Simulation summary

Mn2In3 (P4/m) by GGA-PBEsol (remark: not the ground state) → bulk modulus K 72 GPa
Ta2ZrTiSi4 (Pm) by PET-OMAD-S (machine-learned potential) → bulk modulus K 165 GPa
CrHf₅N₆ (#12) by SevenNet-0 (machine-learned potential) (remark: not the ground state) → bulk modulus K 219 GPa
Al₂CoNi (#139) by EAM (force field) → bulk modulus K 117 GPa
BiIn₃Pd₂ (#42) by GGA-PBEsol → bulk modulus K 93 GPa
S₄Se₄TiZr₃ (#156) by r²SCAN+D3(BJ) → bulk modulus K 38 GPa
Al₃O₂Sc₉ (#164) by MACE-MPA-0 (machine-learned potential) → bulk modulus K 75 GPa
CuScSe₂ (#166) by vdW-DF-cx → bulk modulus K 56 GPa
WC-type CMo by HSE → bulk modulus K 392 GPa
Ge₂NpPt₂ (#139) by MACE-MPA-0 (machine-learned potential) (remark: not the ground state) → bulk modulus K 120 GPa
TlAlW2O8 (P-3m1) by GGA-PBEsol → bulk modulus K 43 GPa
BiISr₂ (#166) by MACE-MPA-0 (machine-learned potential) → bulk modulus K 18 GPa